* Ca2ZnO3 (space group Immm): rigid-ion Morse (force field) bulk elastic modulus 128 GPa
* Mg4AgAl3 (space group P4/mmm): HSE density of states within about 0.2 eV of the Fermi energy 0.293 states/eV per atom, elastic modulus C13 37.29 GPa, elastic modulus C33 104.4 GPa, elastic modulus C44 31.63 GPa, νH 0.290, longitudinal sound velocity vl (polycrystalline) 5.526 km s⁻¹
* Rh5MgAl4 (space group P4/mmm): HSE12s calculated band gap 0.0 eV
* FeMnPt4Ni4 (space group P4mm): HSE (remark: not the ground state) magnetization M 1.3 μB/atom
* VNi5 (space group Cmmm), +1.5% uniaxial strain along [001]: AM05 density of states within about 0.2 eV of the Fermi energy 1.090 states/eV per atom
* Ti4MnAu3 (space group P4/mmm): MACE-MPA-0 (machine-learned potential) formation energy from the elements -0.4 eV/atom
* BaCuZn2 (space group Cmcm), +3% biaxial strain in the (100) plane, other dimensions held: r²SCAN average nearest-neighbor distance ⟨dNN⟩ 2.724 Å, shortest Ba nearest-neighbour distance 3.271 Å, largest Ba–ligand distance in the first coordination shell 3.271 Å
* LiHg2AlSe4 (space group I-42m): B3PW91 calculated minimum direct band gap 1.901 eV
* Ba3CaSe4 (space group P4/mmm): PET-OMat-S (machine-learned potential) G_VRH 22.08 GPa, VRH Young's modulus 55.24 GPa, elastic modulus C11 64.57 GPa, elastic modulus C12 31.95 GPa, elastic modulus C13 14.14 GPa, elastic modulus C33 82.94 GPa
* elemental lead (Pb) (space group Im-3m), +1% uniaxial strain along [001]: PET-MAD-S 1.6 (machine-learned potential) strain energy per atom -0.150 meV per atom, σ_uniaxial (tensile > 0) -0.131 GPa
* InGaP2 (space group P3m1), -0.75% biaxial strain in the (0001) plane: r²SCAN hole eff. mass (directional harmonic avg.) 0.251 m0, strain energy per atom 1.406 meV per atom, mean in-plane stress σ∥ (positive = tensile) -1.265 GPa
* TiNbPtSi3 (space group Amm2): PET-OMat-S (machine-learned potential) average volume per atom 16 Å3/atom
* PbCdSeTe (space group P-4m2): GGA-PBEsol hole eff. mass (directional harmonic avg.) 0.567 m0
* Ti7In (space group Cmmm), at 3 GPa: GAM density of states within about 0.2 eV of the Fermi energy 1.335 states/eV per atom
* Bi2Sb2Se3Te3 (space group R-3m), R-3m order with 20% unlike pairs: HSE03 calculated band gap 0.3 eV
* In7AlN8 (space group Cm), at 8 GPa: HSE06@PBE calculated band gap 1.1 eV